Computed values

We ran RPA@r2SCAN on Zr2AsPTeSe (Cm) and found that its enthalpy of mixing ΔH_mix from the Imm2 end members Zr2As2TeSe and Zr2P2TeSe is 0.174 meV/atom.